According to r2SCAN+rVV10, lone potassium atom on a free-standing one-layer 1H-WS2 membrane with a top-side S vacancy dimer (in its adsorbed configuration, reached from the upper face) has a Bader charge on the K atom of 0.88 e, a μ_K (Hirshfeld) of 0.01 Bohr magnetons, a total magnetic moment of 1 Bohr magnetons, a minimum K–S distance of 3.35 angstrom and a minimum K–W distance of 3.71 angstrom.
At the r2SCAN level, K_i in amorphous Al2SiO5 (q = +1, ensemble mean over amorphous models, lowest-energy site in each) (remark: a learned potential made the glass) shows a Bader charge on the K atom of 0.86 e and a total magnetic moment of 0 Bohr magnetons.
At the rev-vdW-DF2 level, lone potassium atom on a free-standing one-layer 1H-NbS2 membrane with one vacant S column (two S atoms missing) (at its adsorption site) shows a Bader charge on the K atom of 0.87 e, a μ_K (Hirshfeld) of 0.00 Bohr magnetons, a total magnetic moment of 0 Bohr magnetons and a minimum K–Nb distance of 3.76 angstrom.
According to r2SCAN+rVV10, one K atom on free-standing monolayer 1T-TiS2 with one S vacancy in the upper face (where it lands from above) has a Bader charge on the K atom of 0.90 e, a μ_K (Hirshfeld) of 0.00 Bohr magnetons, a total magnetic moment of 3 Bohr magnetons, a minimum K–S distance of 3.09 angstrom and a minimum K–Ti distance of 3.83 angstrom.
At the r2SCAN+rVV10 level, one K atom on free-standing graphene with a six-atom hole (one ring) whose 6 rim atoms are replaced by O (where it lands) shows a Bader charge on the K atom of 0.92 e and a minimum K–O distance of 2.81 angstrom.
At the r2SCAN+rVV10 level, single K atom on unsupported 1H-phase MoS2 monolayer with a pore left by removing one Mo and its full shell of six S (at its adsorption site) shows a Bader charge on the K atom of 0.86 e, a μ_K (Hirshfeld) of 0.03 Bohr magnetons, a total magnetic moment of 5 Bohr magnetons, a minimum K–S distance of 3.42 angstrom and a minimum K–Mo distance of 3.96 angstrom.
According to r2SCAN, an extra K atom in amorphous SiOCN with 11% H (charge +1, mean over cells) (remark: the glass is a bond-switching model) has a Bader atomic charge of K at the TS of the hop of 0.88 e, a net spin moment at the migration saddle point of 0 Bohr magnetons, a closest-atom distance from K in the transition-state configuration for migration of 2.47 angstrom and a host strain energy at the saddle point of the hop of 0.54 eV.